Computed values

Task: estimate the DFT-r2SCAN result for Li on Ga's site next to interstitial H in wurtzite GaN (P63mc) (charge -1, C3v symmetry).
Answer: bond length r(H–N) in the defect centre 1.012 angstrom, bond length r(Li–H) in the defect centre 1.810 angstrom and net integrated spin magnetization 0 μ_B